First-principles data

With DFT-HSE06, we obtain for Al substituting for Pt in A15 V3Pt (space group Pm-3n) (25% Al) a density of states within about 0.4 eV of the Fermi level of 0.692 states/eV per atom.